The (010) face of ordered PtGe0.5Si0.5 (Pmc21, no. 26) (11.9 Å film) was studied in PET-MAD-S 1.6 (machine-learned potential), where its surface energy equals 1.8 J/m2.